C<sub>24</sub>H<sub>20</sub>O<sub>4</sub>PRe (#82)
functional: r2SCAN+rVV10
rigidity modulus: 4.1 GPa
modulus of elasticity in tension: 11.2 GPa
Poisson's ratio (μ): 0.37
ρ: 1.91 g/cc
incompressibility K: 13.4 GPa
universal anisotropy: 7.9